Simulation summary

With r²SCAN+rVV10, we obtain for 3-hexyne adsorbed on Mo (110), bare (surface cell area 1.12 nm²) an energy of molecular adsorption, with negative values meaning bound of -4.51 eV.
Calculations on the reaction O-H* + RuCp2 → O-Ru(C5H5)* + CpH (RuCp2 = bis(cyclopentadienyl)ruthenium) on amorphous SiO₂ with 4.1 OH/nm² (cell footprint 1.45 nm², gas pressure set to 10 Pa) with transition-state theory on r²SCAN+rVV10 (remark: this method missed its lab check on sticking probabilities; includes a surface proton's move; one patch of a glass that a learned potential made; the reference surface relaxed to a lower form; the slab has a lower form) yield a base-10 logarithm of the reverse rate coefficient in s⁻¹ at 250 °C of 12.0.
Calculations on F on O's site in amorphous In-Ga-Zn oxide (In:Ga:Zn = 4:2:3) (at an O site originally bonded to Ga at 1.88 Å, Zn at 2.05 Å, Zn at 2.06 Å, In at 2.41 Å) with hybrid DFT (HSE06) (remark: a learned potential made the glass; not checked against measurements; one site in one model) yield an Ec − ε(+1/-1) of -0.61 eV.
Calculations on the reaction HfI4 → HfI3* + I* on Pt (111), bare (surface cell area 1.07 nm²) with RPBE//r²SCAN+rVV10 (remark: r2SCAN+rVV10 missed its lab check on barriers; its electronic state is in doubt) yield an Ea from the adsorbed state of 0.09 eV and a ΔE‡ relative to the separated reactants of -1.28 eV.
Calculations on the aqueous cleavage of the Si-N bond of Si(NH2)2F-NHSiH3 (a cluster model of silicon nitride) by NH2OH (by its O) (3 further explicit waters, etchant at 1 mol/L, associative path) with r²SCAN-D4/SMD//B3LYP-D4 (remark: this method missed its lab check; the change with temperature is unreliable; probably overstates the barrier, as another protonated group would leave first; ωB97M-V's Si-N barriers are far below those from measured etch rates) yield a log10 of the reaction rate per bond in 1/s from the Eyring equation at 80 °C with 1 M etchant of 5.2.
With r²SCAN on PBEsol geometries, we obtain for randomly distributed H interstitials in CoSi (cobalt monosilicide) (P2₁3, cubic) (6.2 for every 100 atomic sites of the perfect crystal) a N(EF) of 0.25 states/(eV atom).
With HSE06 ΔSCF on r²SCAN+rVV10 geometries, we obtain for an In atom (bonded to 2 Si of the surface) of reacted InCl3 (split into In (on Si) and 3 × Cl (on Si)) on bare Si(100), with buckled dimers (p(2×2)) (coverage 0.85 per nm²) (remark: its lab check passed, but had no case like this; its calibration, in a metal, may not carry over; other products may be lower; less sure, as electrons probably drifted into a level that the hole pulls down) a binding energy Eb of the indium 3d5/2 level with respect to the vacuum level of the surface without adsorbates (calibrated to one measured line) of 449.93 eV.
With DFT (r2SCAN), we obtain for Cl occupying the oxygen site in underdense a-InGaZnO₄ (ρ = 5.24 g cm⁻³) (relative to half a molecule each of Cl₂ and O₂, electron chemical potential at the CBM, O site with original nearest neighbours Zn at 1.99, 2.00 Å and In at 2.05, 2.16 Å) (remark: a learned potential made the glass; not checked against measurements; one site in one model; the ion has left its site, so it's more like an interstitial near a neutral vacancy; in a larger cell the conduction band may take its electrons) an E_f (q = -1) of 2.81 eV.
Calculations on a Zn atom (bonded to 4 O; 3.45 Å from the defect) at an O vacancy holding one H (charge +1; as H on metal; the missing O was bonded to 1 In and 3 Zn; nearest metals Zn at 1.9 Å, In at 2.1 Å, Zn at 2.3 Å, Zn at 2.8 Å and Zn at 3.2 Å) in amorphous In-Zn oxide (In:Zn = 1:3) with DFT (r2SCAN) (remark: such values missed their lab check; a learned potential made the glass) yield a ⁶⁷Zn quadrupole coupling C_Q (eQV_zz/h) of 38.0 MHz and an EFG tensor asymmetry of 0.51.
With r²SCAN+rVV10, we obtain for the reaction RuCp2 → C10H9Ru* + H* (by C-H scission; RuCp2 = bis(cyclopentadienyl)ruthenium) at a full inhibitor layer of acetylacetone (enol) (bound by Hacac → C5H7O2* + ½ H2; 2.5 per nm²) on Ru (0001), bare (surface cell area 1.57 nm²) (remark: not checked against measurements; the inhibitors move aside, over an unknown barrier) a ΔE‡ relative to the separated reactants of 0.65 eV, an Ea from the adsorbed state of 1.47 eV, an ETS(inhibited) − ETS(uninhibited), each at its best site of 2.73 eV and an energy change of reaction from isolated reactants to adsorbed products of 0.28 eV.
With r²SCAN-D4//ωB97X-D3(BJ), we obtain for F⁻ production by DEA to gas-phase NbF₅(C₂H₄) with NbF₄(C₂H₄) as the neutral fragment (remark: not checked against measurements) a thermodynamic energy threshold E_thr at 0 K of 1.91 eV.
Calculations on C on Si's site next to C on Si's site in β-Si3N4 (P63/m) (charge +1, spin 1/2, about Cs symmetry, nucleus: N with 1 C at 1.46 Å and 1 Si at 1.79 Å, with the most spin) with DD-PBE0 on HSE06 geometries yield an isotropic hyperfine parameter A_iso of ¹⁴N of 34.1 MHz, a nitrogen-14 anisotropic hyperfine parameter (A∥ − a)/2 of 40.0 MHz, a ¹⁴N nuclear quadrupole coupling constant of -5.52 MHz and a Voronoi spin population of the atom of 0.804 electrons.
With rev-vdW-DF2, we obtain for Al(hfac) adsorbed on Rh(111) (hfac: hexafluoroacetylacetonate) a Bader net charge Q_ads of 0.28 e, an adsorption-induced work function change at a coverage of one adsorbate per 1.57 nm² of 0.06 eV and a highest harmonic vibrational frequency of the adsorbate of 3044 cm^-1.
With DFT (r2SCAN), we obtain for tetragonal (P42/nmc) ZrO2 with Y on 6.25% of the cation sites and Ta on 6.25% of the cation sites (clamped to the polar phase's (001) plane at -2% biaxial strain, in its own lowest orientation, one quasi-random Zr28Y2Ta2O64 cell) (remark: the same calculation in r2SCAN+rVV10 missed its lab check) a one third of the trace of the static dielectric tensor at fixed strain of 49.1, an out-of-plane static dielectric constant at fixed strain, with the fourfold axis along the film normal of 20.1, a lowest principal static dielectric constant at constant strain of 20.1, an intermediate principal component of the static permittivity tensor (clamped) of 58.9 and a maximum principal value of the clamped static dielectric tensor (constant strain) of 68.2.
With optB88-vdW//r²SCAN+rVV10, we obtain for the reaction [C5H7O2]* + MoOF4 → F* + [C5H7O2]MoOF3* at a full inhibitor layer of acetylacetone (enol) (bound by Hacac → C5H7O2* + ½ H2; 2.7 per nm²) on W (110), bare (surface cell area 1.48 nm²) (remark: not checked against measurements) an energy change of reaction from isolated reactants to adsorbed products of -0.16 eV.
Calculations on Pca2₁ ZrO₂ with 12.5% Cr on cation sites, compensated by vacancies on 3.12% of O sites (unstressed, one Zr₂₈Cr₄O₆₂ SQS, uniform polarization inversion, polar → tetragonal → reversed polar) with HSE06 on r²SCAN+rVV10 geometries (remark: not checked against measurements; the tetragonal structure is distorted) yield a polarization reversal barrier of 81.0 meV per formula unit.
Calculations on the reaction cyclo[C(CH2)CHCHCHCH]* → cyclo[C(CH)CHCHCHCH]* + H* on Ir(111) with non-spin-polarized r²SCAN+rVV10//rev-vdW-DF2 (remark: the same calculation in rev-vdW-DF2 missed its lab check; these minima needn't be the lowest) yield an Ea,fwd (from the adjacent pre-TS minimum) of 1.105 eV and a reverse barrier height measured from the first local minimum past the saddle point of 0.404 eV.
Calculations on an isolated neutral Na–Bi atom pair (pair potential normalized to the Coulomb repulsion of the bare nuclei, lowest electronic state obtained) with scalar-relativistic r²SCAN (remark: not checked against measurements) yield a screening function χ at an internuclear separation of 0.6 Å of 0.0358, a screening function χ at an internuclear separation of 0.7 Å of 0.0251 and a screening function χ at an internuclear separation of 0.8 Å of 0.0181.
With r²SCAN+rVV10, we obtain for Pca2₁ Hf₀.₅Zr₀.₅O₂ with 3.12% Ca on cation sites, compensated by vacancies on 1.56% of O sites (in-plane lattice fixed to the polar phase's (001) plane at +1% biaxial strain, most stable orientation of this phase, one Zr₁₆Hf₁₅CaO₆₃ special quasirandom structure) (remark: not checked against measurements) a shortest lattice parameter of the pseudocubic cell of 5.022 Å, an intermediate axis length of the pseudocubic unit cell of 5.095 Å and a longest pseudocubic lattice parameter of 5.306 Å.
Calculations on Bᵢ in zircon-type hafnium silicate with hybrid DFT (HSE06) yield a B–O nearest-neighbour bond length for charge +3 of 1.47 Å, a B–O nearest-neighbour bond length for charge +1 of 1.40 Å, a B–O nearest-neighbour bond length for charge -1 of 1.34 Å, a B–O nearest-neighbour bond length for charge -2 of 1.43 Å and a B–O nearest-neighbour bond length for charge -3 of 1.46 Å.
With HSE06 on r²SCAN geometries, we obtain for an In atom (bonded to 5 O; 3.48 Å from the defect) at an O vacancy holding one H (charge -1; as H on metal; the missing O was bonded to 2 In and 2 Ga; nearest metals Ga at 2.0 Å, In at 2.2 Å, In at 2.4 Å, Ga at 2.5 Å and Ga at 3.3 Å) in amorphous In-Ga oxide (In:Ga = 3:1) (remark: such values missed their lab check, which had only other elements; a learned potential made the glass; it may ionize in a larger cell; metals trap two of the electrons, and in HSE06 such forms are almost never as stable as charge +1; includes a lasting rearrangement of the glass) a ¹¹⁵In C_Q of -250 MHz.
Calculations on F on O's site in amorphous In-Zn oxide (In:Zn = 1:2) (at an O site originally bonded to Zn at 1.92 Å, Zn at 1.99 Å, Zn at 2.06 Å, In at 2.28 Å, Fermi level at the conduction band minimum, against ½F2 and ½O2) with HSE06 (relaxed in HSE06) (remark: a learned potential made the glass; not checked against measurements; one site in one model; includes a lasting rearrangement of the glass) yield an E_f (q = +1) of -1.37 eV.
Calculations on a Cl atom (bonded to Si, and to Al of the surface) of intact adsorbed SiMe3Cl on bare, unpassivated (0001) surface of the α polymorph of Al₂O₃ (coverage 0.73 × 10¹⁴ cm⁻²) with PBEsol ΔSCF on r²SCAN+rVV10 geometries (remark: not checked against measurements; at best metastable, as a reacted form is lower) yield a Cl 2p3/2 core-level shift vs. Si-bonded Cl in gaseous Me3SiCl of 0.60 eV.
Calculations on gaseous HCOCl (name: formyl chloride) with r²SCAN-D4//ωB97X-D3(BJ) yield an adiabatic ionisation potential (AIP) of 11.20 eV.
Calculations on wurtzite GaN co-doped with Sr (4.17% of cation sites) and Sn (4.17% of cation sites) (σ = 0, monodomain, single SQS configuration, Ga₄₄Sr₂Sn₂N₄₈) with DFT (PBEsol) (remark: not checked against measurements) yield an elastic constant C11 of 309 GPa, an elastic constant C12 of 122 GPa, an elastic constant C13 of 95 GPa, an elastic constant C33 of 335 GPa and an elastic constant C44 of 81 GPa.
With scalar-relativistic r²SCAN, we obtain for an isolated neutral Br–Re atom pair (lowest-lying state found, classical elastic scattering, repulsive part of the interaction, vs. relative kinetic energy) (remark: not checked against measurements) a diffusion cross section at 100 eV of 4.88 Å², a diffusion cross section at 300 eV of 3.16 Å², a diffusion cross section at 1000 eV of 1.78 Å² and a diffusion cross section at 3000 eV of 0.989 Å².
Calculations on V_O in amorphous In-Ga-Zn-O (In:Ga:Zn = 3:1:2 at. ratio) (realization no. 3 of the 168-atom cell) with r²SCAN + transition-state theory (remark: a learned potential made the glass; not checked against measurements; corrected for the glass's own relaxation) yield a common logarithm of the defect's diffusion coefficient in cm² s⁻¹, charge state +2, 100 °C of -18.8, a common logarithm of the defect's diffusion coefficient in cm² s⁻¹, charge state +2, 200 °C of -15.1, a common logarithm of the defect's diffusion coefficient in cm² s⁻¹, charge state +2, 300 °C of -12.7 and a common logarithm of the defect's diffusion coefficient in cm² s⁻¹, charge state +2, 400 °C of -11.1.
With hybrid DFT (HSE06), we obtain for Cu on Ga's site in wurtzite GaN (P63mc) (charge -1, spin 1/2, about Cs symmetry, nucleus: N with 3 Ga at 1.90 to 1.91 Å and 1 Cu at 2.05 Å, 2.05 Å from the atom with the most spin) an integrated p spin density inside the atomic PAW sphere of 0.018 electrons.
With rev-vdW-DF2, we obtain for NO-covered N/Ti-terminated TiN(100) (supercell area of 1.07 nm²) an electron work function at a surface coverage of 9.3 nm⁻² of 5.74 eV, a mean Bader charge per adsorbate at 9.3 per nm² of -0.39 e, an electron work function at a surface coverage of 11.2 nm⁻² of 5.90 eV, a mean Bader charge per adsorbate at 11.2 per nm² of -0.38 e, an electron work function at a surface coverage of 15.8 nm⁻² of 6.17 eV and a mean Bader charge per adsorbate at 15.8 per nm² of -0.36 e.
Calculations on Cd at the Σ9 symmetric tilt grain boundary with [11̄0] tilt axis and (221) habit plane in fcc Al (areal solute density 1/0.96 nm⁻²) with RPBE (remark: only its sign in r2SCAN was checked against measurements) yield a solute-induced change in the work of separation per solute atom in the Rice-Wang model, solute staying where cleavage leaves it (negative = embrittling) of -0.42 eV.
Calculations on a Zn atom (bonded to 4 O at 1.90 to 2.04 Å) (the higher in coupling of 2 such) in amorphous In-Ga-Zn-O (In:Ga:Zn = 1:3:6) (melt-quench model no. 1, without defects) with r²SCAN with semicore states (remark: such values missed their lab check; a learned potential made the glass) yield a ⁶⁷Zn quadrupole coupling C_Q (eQV_zz/h) of 25.7 MHz.
Calculations on the splitting of surface-bound SiH into adsorbed hydrogen and silicon atoms on Co(0001) with optB88-vdW//rev-vdW-DF2 (remark: not checked against measurements) yield a surface reaction energy ΔE, each adsorbate in its own cell of -0.11 eV.